DFT results

La4NiPd in No. 124
functional: HSE03
calculated energy gap: 0.0 eV